{"compound": "tetragonal AlRh2Sc3", "space_group": "P4/mmm", "method": "vdW-DF-cx", "average DOS within approximately ±0.4 eV of the Fermi level [states/eV per atom]": 0.518}